Calculated properties

Task: estimate the r2SCAN+rVV10 result for a Pca2_1 ZrO₂ (001) slab in vacuum (6 cation layers) (polar axis: c, biaxial strain: -1.5%, adsorbates: none, face labels: by as-cut polarization) (remark: not checked against measurements; the film left that phase as it relaxed, and what it became depends on the search).
Answer: average M–O_2c bond length on the negative polar face 2.03 Å, ⟨q_Bader⟩ of O bound to 2 cations at the P− face -1.27 e, average M–O_4c bond length on the negative polar face 2.26 Å and ⟨q_Bader⟩ of O bound to 4 cations at the P− face -1.34 e